HSE06 run on CdSnZnSe3 (P3m1) (remark: doubtful: it includes the strain energy of another functional's geometry) finished: formation energy = -0.5 eV/atom
GFN1-xTB (tight binding) run on In4NPAs2 (P-4m2) finished: elastic constant C11 = 92.95 GPa, elastic constant C12 = 43.38 GPa, elastic constant C13 = 49.24 GPa, elastic constant C33 = 73.06 GPa, elastic constant C44 = -8.54 GPa
PBEsol run on KSrBi (P4/nmm) finished: elastic Debye temperature = 112.8 K
PBEsol run on Mo4CuGeC2 (P-6m2) finished: elastic constant C33 = 292.6 GPa, elastic constant C44 = 96.49 GPa, Poisson's ratio (Hill average) = 0.323, longitudinal speed of sound in a polycrystal = 6.243 km/s, transverse speed of sound in a polycrystal = 3.196 km/s, elastic Debye temperature = 455.7 K
r2SCAN run on Zr3NbGa2C2 (P-3m1), ordering with P-3m1 symmetry, 0% of pairs unlike finished: density = 6.731 g/cm³, mean distance to the nearest neighbour = 2.433 Å, lattice constant a = 3.287 Å, lattice constant c = 27.94 Å
HSE06+BSE run on SnW2O8 (P-3m1) finished: binding energy of the lowest direct exciton = 2.148 eV, energy of the lowest bright exciton = 3.768 eV, refractive index at 589 nm with excitons = 1.826
optPBE-vdW run on VPt7 (Fm-3m), under an applied pressure of 8 GPa (remark: doubtful) finished: net magnetic moment = 0.2 μB/atom
HSE06 run on Sr4Pd8Bi3Sb (Fmm2), -1.5% biaxial strain in the (010) plane finished: density of states within about 0.4 eV of the Fermi level = 0.327 states/eV per atom, energy relative to the unstrained cell = 3.637 meV/atom, mean in-plane stress, positive in tension = -1.552 GPa
HSE06 run on Mn3AuN (P-4m2) finished: net magnetic moment = 0.0 μB/atom
MS2 run on NbPd3Ge2 (P63/mmc), on the lattice of NbNi3Ge2 finished: density of states within about 0.4 eV of the Fermi level = 0.570 states/eV per atom
LDA run on Au3SbO4 (P-43n) finished: density of states within about 0.4 eV of the Fermi level = 0.505 states/eV per atom
r2SCAN run on Mg3Pb4S3Se4 (R3m) finished: hole mass (harmonic mean over directions) = 0.265 m_e
MACE-MPA-0+D3(BJ) (machine-learned potential) run on LiH3NCl (P21) finished: bulk modulus = 20 GPa
r2SCAN+D3(BJ) run on C8H6N2O2Te4 (P-1), under an applied pressure of 4 GPa finished: volume = 12 Å³/atom
r2SCAN run on InAlBAs3 (P3m1), ordering with P3m1 symmetry, 50% of pairs unlike finished: formation energy = -0.1 eV/atom
PBEsol run on Sc3InN4 (C2/c), +1.5% biaxial strain in the (001) plane finished: volume = 12 Å³/atom
PBEsol run on Na2BePbP2 (P3m1) (remark: without LO-TO splitting) finished: highest zone-center phonon frequency = 565 cm-1
HSE06 run on Ba2SrFeO6 (I4/m) finished: largest spin moment on one atom = 2.690 μB
r2SCAN run on orthorhombic TiNiSi (Pnma), +1% uniaxial strain along [100] finished: density of states within about 0.4 eV of the Fermi level = 0.476 states/eV per atom, energy relative to the unstrained cell = 0.889 meV/atom, uniaxial stress, positive in tension = 2.396 GPa
GW (G0W0 from PBEsol) run on MgAuSb (F-43m) finished: theoretical band gap = 0.0 eV
MS-PBEl run on Ti2Al2C3 (C2/m) finished: theoretical band gap = 0.0 eV
r2SCANh run on Cs2PdO2 (Immm) finished: theoretical band gap = 2.0 eV
HSE06 run on HfZrAg (P4/nmm) finished: density of states within about 0.2 eV of the Fermi level = 0.339 states/eV per atom
mTASK run on GeTeF6 (R-3) finished: hole mass (harmonic mean over directions) = 0.178 m_e
PBEsol run on Ge3Sn4 (P-3m1) finished: volume = 24 Å³/atom
PBEsol run on Mg2Cd4Se4TeS (Cm), at the lattice parameters of Mg2Zn4Se4TeS (remark: doubtful: a control may not isolate what it is meant to, or may not be quite as described) finished: mean electron effective mass = 0.13 m_e
r2SCAN run on Fe2AuCo2NiGa2 (P-4m2) (remark: doubtful: it relaxed to a cell whose proportions differ from the given one's by over 8%) finished: volume = 13 Å³/atom
rev-vdW-DF2 run on Ti2V2C3 (R3m), +2% biaxial strain parallel to (0001) finished: density of states within about 0.2 eV of the Fermi level = 0.541 states/eV per atom
PET-OMAD-S (machine-learned potential) run on Li3AsO4 (P-43n), +3% biaxial strain parallel to (001) finished: energy relative to the unstrained cell = 7.265 meV/atom, mean in-plane stress, positive in tension = 3.559 GPa
PET-OMAD-S+D3(BJ) (machine-learned potential) run on KCdCl2Br (P4/mmm) finished: volume = 28 Å³/atom
r2SCAN run on Hg7Cu (Fmmm) finished: theoretical band gap = 0.0 eV
PBEsol run on Pt5GaAs (P4/mmm) finished: volume = 16 Å³/atom